A two-dimensional crystal of WMo2Se3Te3 in Cm (1 layer) was studied in HSE06+D3 (remark: doubtful), where its ionisation energy equals 5.17 eV.

The (1 1 1) facet of vacancy-ordered double perovskite Rb2ZrCl6 (5.8 Å film) was studied in PBEsol, where its ionisation energy equals 6.98 eV.